{"formula": "wurtzite ZnSe", "case": "Fe substituting for Zn (Fe_Zn), 5.56% Fe-doped", "xc": "r2SCAN+rVV10", "net spin moment of the cell [μB]": 4, "largest spin moment on one atom [μB]": 3.421}
{"formula": "rhombohedral silver fulminate (AgNCO)", "case": "P substituting for O (P_O), 1 in every 6 substituted", "xc": "HSE", "remark": "doubtful", "net spin moment of the cell [μB]": 0.000, "largest spin moment on one atom [μB]": 0.000}
{"formula": "Ge1 Hf1 O8 Ti2", "sg": "Cm, monoclinic", "case": "Bi substituting for Ti (Bi_Ti) (5-fold site), 1 in every 6 substituted", "xc": "r2SCAN+rVV10", "net spin moment of the cell [μB]": 1, "largest spin moment on one atom [μB]": 0.219}
{"formula": "alpha-Li3N", "case": "O substituting for N (O_N), 1 in every 8 substituted", "xc": "BLYP+D3(BJ)", "remark": "doubtful: the moment doesn't fit the electron count, so bands are partly filled on this k-mesh", "net spin moment of the cell [μB]": 0.703, "largest spin moment on one atom [μB]": 0.059}